r2SCAN+rVV10 predicts that the reaction Al* + TMEDA(g) → Al(TMEDA)* (TMEDA = tetramethylethylenediamine) at a top Al atom (originally bonded to 3 F and 3 O) on fluorinated alpha-Al2O3(0001), 10.2 F/nm² (surface: rebuilt, cell area: 1.37 nm²) (remark: not checked against measurements; the starting site has a lower form; the surface has many rebuilt forms, and lower ones may exist) has a reaction energy of the ligand's uptake of -2.56 eV.

HSE06-D3(BJ)//r2SCAN+rVV10 predicts that the reaction Al* + F* + HCl(g) → AlCl* + HF(g) at a top Al atom (originally bonded to 5 F) on α-AlF3(11-20) (1.39 nm² cell) (remark: not checked against measurements) has a reaction energy of the ligand's uptake of 0.18 eV.

r2SCAN+rVV10 predicts that the reaction HfBr2* + F* + SiBr4(g) → HfBr3* + SiFBr3(g) at the added Hf atom (originally bonded to 6 F) on HfF4 (100) with one HfF4 unit added (1.52 nm^2 surface supercell) (remark: not checked against measurements) has a reaction energy of the ligand's uptake of -0.25 eV.

RPBE//r2SCAN+rVV10 predicts that the reaction Hf(CH3COO)2* + F* + CH3COOH(g) → Hf(CH3COO)3* + HF(g) at a top Hf atom (originally bonded to already come out onto the surface, 6.3 Å from its site, and has 6 F) on fluorinated monoclinic HfO2(-111), with 18.3 F per nm² (in a rebuilt form of the surface, 1.31 nm² cell) (remark: not checked against measurements; crowded by its periodic images; includes a rearrangement of the surface; the surface has many rebuilt forms, and lower ones may exist; the surface is metastable, as it has a lower form) has a reaction energy of the ligand's uptake of 0.53 eV.